DFT results

* C1 N1 Ti2(11-20) surface in R-3m, 7.5 Å film: r2SCAN work function Φ 3.54 eV
* CuSnO2, sheet: PBEsol work function Φ 4.60 eV